[DFT (PBEsol)] Ga2NP [Pmn21], (100) surface, 3.5 Å film: surface energy σ = 0.51 J/m^2
[optB88-vdW] B2 FeCo [Pm-3m]: magnetic moment = 2.25 μ_B/atom [experimental value: saturation moment per atom 2.35 μB (CuZn type, 0 K, ordered state)]
[PBE+D3(BJ)] ZrHfBr3Cl5 [#1]: crystallographic density D_x = 3.870 g/cm³, average nearest-neighbor distance ⟨d_NN⟩ = 2.433 angstrom, length of lattice vector a = 6.294 angstrom, cell parameter along the b axis = 6.486 angstrom, cell length c = 7.612 angstrom, ⟨d_NN⟩ for Cl = 2.421 angstrom
[MACE-MPA-0 (machine-learned potential)] ordered Mg0.75Zn0.25O [#221], neutral point defect V_Zn, vs. pure elements, 32 atoms/cell: formation enthalpy = 3.03 eV
[DFT (PBEsol)] ordered Si0.75Ge0.25(010) [#9], film thickness: 6.7 Å, termination: H: computed minimum direct band gap = 0.864 eV
[rev-vdW-DF2] MgCuAl2 [Cmcm], (001) surface, 10.6 Å film: density of states N(E) averaged over approximately E_F ± 0.2 eV = 0.453 states/eV per atom
[DFT (PBEsol)] LiFeAs (lithium iron arsenide) [#129], point defect In_Li, substituted fraction x = 1/8: length of lattice vector a = 3.802 angstrom, cell length c = 5.979 angstrom, average distance from the dopant site to its 9 nearest neighbors = 2.774 angstrom, ΔV_atom/V_atom = 2.408 %
[DFT (PBE)] InGa3N4 [P-43m] (remark: doubtful: it includes the strain energy of another functional's geometry): formation energy per atom = -0.21 eV/atom